DFT results

Compound, Symmetry, Functional, Calculated E_g (with SOC) [eV]
AgPtAsO6, #163, r²SCAN, 0.00